Calculated properties

We ran r2SCAN meta-GGA on Cr$_{3}$S$_{4}$ (space group #227) and found that its chromium 3d occupation number per atom is 4.7, its barycentre of the filled part of the Cr 3d band referenced to the Fermi energy is -2.47 eV, its sulfur 3p occupation number per atom is 4.7 and its barycentre of the filled part of the S 3p band referenced to the Fermi energy is -3.80 eV.
When Ca$_{2}$GaSn (space group #11) is calculated with r2SCAN meta-GGA, the Ga–Sn nearest-neighbor distance is 2.76 Å and the Ca–Ga nearest-neighbor distance is 3.20 Å.
When MgAu$_{10}$ (space group #12) is calculated with r2SCAN meta-GGA, the volume per atom is 17.4 A^3/atom.
We ran HSE06 hybrid DFT on PbSnBr$_{4}$ (space group #10) and found that its calculated E$_{gap}$ is 2.73 eV.